DFT results

Q: What does r2SCAN give for the (311) facet of SnCu3 (space group Pm-3m, #221) (film 10.3 angstroms in thickness)?
A: The work function is 4.5 eV.

Q: What does r2SCAN+D3(BJ) give for a freestanding sheet of NbHf4S10 (space group C2/m, #12) (2L)?
A: The work function is 5.5 eV.

Task: estimate the PBEsol result for a (110) film of Co5Pt4 (about 11 Å thick ({100} on the underlying cubic axes), with Fe for the outermost Co).
Answer: work function 5.2 eV

Q: What does HSEsol give for the (100) facet of Sc5SiSe4 (space group I4/m, #87) (film 12.8 angstroms in thickness)?
A: The work function is 2.9 eV.